Simulation summary

| Crystal | Functional | Remark | Result |
|---|---|---|---|
| film of Co₂B(110) on monoclinic HfO₂(111̄) | r2SCAN+rVV10 with HSE06 band edges | this method failed a lab check: a barrier's change between two metals on one substrate | E_c − E_F at the interface 1.79 eV; E_F − E_v at the interface 3.87 eV |
| crystalline NbWC2 on amorphous ZrO2 with 4.5 O/nm² between them | r2SCAN with HSE06 band edges | a learned potential made the glass; doubtful | E_F − E_v at the interface 3.884 eV |
| Mg(0001)–ML h-BN interface | r2SCAN+rVV10 with HSE06 band edges | - | E_c − E_F at the interface 2.476 eV; E_F − E_v at the interface 3.145 eV |
| FeRh(110) on an Al₅C₃N(0001) substrate | r2SCAN+rVV10 | - | d_min (film–substrate) 2.22 Å; interfacial dipole shift 1.53 eV |